compound, system, functional, remark, Bader charge of Co at the highest-energy point of the migration path [e], total magnetization at the diffusion saddle point [μ_B], nearest-neighbor distance of Co at the transition state of migration [Å], elastic strain energy of the glass network at the migration transition state [eV]
additional cobalt atom in the amorphous ZrO₂ matrix, "defect charge +2, ensemble average over cells", DFT-r2SCAN, a learned potential made the glass, 1.25, 3, 1.87, 3.81